Computed values

- orthorhombic Fe3Co5 (Pmm2), +0.75% uniaxial strain along [001]: PBE distance from iron to the furthest atom in its first coordination sphere 2.477 Å, avg. transverse strain εT -0.195 %
- orthorhombic Fe2PtPdNi4 (Amm2), -0.5% uniaxial strain along [001]: PBEsol distance from iron to the furthest atom in its first coordination sphere 2.669 Å, avg. transverse strain εT 0.184 %
- orthorhombic Fe7Co (Immm): PBEsol distance from iron to the furthest atom in its first coordination sphere 2.435 Å
- NaLiFe2F6 (Amm2), +2% uniaxial strain along [001]: PBEsol distance from iron to the furthest atom in its first coordination sphere 2.078 Å, avg. transverse strain εT -0.627 %
- Mn2Fe2PdNi11 (Amm2): PBEsol distance from iron to the furthest atom in its first coordination sphere 2.551 Å
- orthorhombic La3FeAl2O9 (Cmmm): PBEsol distance from iron to the furthest atom in its first coordination sphere 1.911 Å
- marcasite-type FeP2, +1.5% biaxial strain in the (001) plane: PBEsol distance from iron to the furthest atom in its first coordination sphere 2.249 Å, perpendicular strain ε⊥ along the (001) normal -0.649 %
- orthorhombic FeNi2 (Cmmm), -0.75% biaxial strain in the (100) plane: PBE distance from iron to the furthest atom in its first coordination sphere 2.529 Å, perpendicular strain ε⊥ along the (100) normal 0.875 %